Computed values

Compound  Symmetry  Functional  per-atom electron population of the occupied Ag(4d) states  Normalized first moment of the occupied Ag 4d projected density of states about E_F [eV]  per-atom electron population of the occupied In(5s) states  Normalized first moment of the occupied In 5s projected density of states about E_F [eV]  per-atom electron population of the occupied In(5p) states  Normalized first moment of the occupied In 5p projected density of states about E_F [eV]
Mg3AgIn4  No. 12  r2SCAN  9.9  -5.27  1.4  -5.18  2.4  -3.04